Simulation summary

formula & system & functional & remark & log₁₀[r_uptake(H-terminated Si)/r_uptake(SiO2)] at 150 °C & log₁₀[r_uptake(H-terminated Si)/r_uptake(SiO2)] at 250 °C & log₁₀[r_uptake(H-terminated Si)/r_uptake(SiO2)] at 350 °C \\
\hline
H-terminated Si(100)-(2×1) (one H per dimer atom) vs. a-SiO2 (4.1 OH/nm²) & initial uptake of SiH3(NSi2H6) with no inhibitor, precursor at 10 Pa & transition-state theory on r²SCAN+rVV10 (no better than guessing on published processes) & this method missed its lab check on sticking probabilities; first steps on ideal surfaces, not a film's selectivity; one patch of a glass that a learned potential made; the slab has a lower form; this approach missed its lab check on selectivity & -16.0 & -12.7 & -10.4 \\